Crystal; Space group; Case; Method; Volume [Å³ per atom]
trigonal TiSi₂C₃; P3m1; -0.5% (101̄0) biaxial strain; DFT-PBEsol; 11.1
orthorhombic CsRbLi₂I₄; Imm2; -; rSCAN; 41.8